First-principles data

[HSE06 on r²SCAN geometries] Mn atom inserted into amorphous Si2N2O, net charge +1, mean of the cells (remark: not checked against measurements; a learned potential made the glass; the guest binds to a flaw of the glass in some cells; may be too low, as a lower state was found; a lower path may be missing): diffusion barrier for 10 Å of travel starting at the global-minimum site = 1.96 eV
[PBEsol on r²SCAN geometries] an extra Rh atom in amorphous TiSi2O6, charge +1, mean over cells (remark: not checked against measurements; a learned potential made the glass): diffusion barrier for 10 Å of travel starting at the global-minimum site = 1.27 eV
[DD-PBE0 on r²SCAN geometries] interstitial Mg atom in a-SiOₓ (x = 1.75), net charge 0, mean of the cells (remark: not checked against measurements; the glass is a bond-switching model; an electronic state is unsure): diffusion barrier for 10 Å of travel starting at the global-minimum site = 2.78 eV
[r²SCAN+rVV10 on r²SCAN geometries] interstitial W atom in OSG (SiCOH) with two methyl groups per three Si atoms, net charge 0, mean of the cells (remark: not checked against measurements; the glass is a bond-switching model; an electronic state is unsure; a saddle is unconfirmed; a lower path may be missing; charge or spin leaves the guest in some cells): diffusion barrier for 10 Å of travel starting at the global-minimum site = 5.38 eV